{"formula": "IrPdAs4", "sg": "P21/c", "xc": "r²SCAN+rVV10", "shear elastic modulus [GPa]": 53, "Young's modulus E [GPa]": 142}
{"formula": "Ni2Cu2Zn3Ge", "sg": "R-3m", "xc": "r²SCAN+rVV10", "shear elastic modulus [GPa]": 44, "Young's modulus E [GPa]": 121}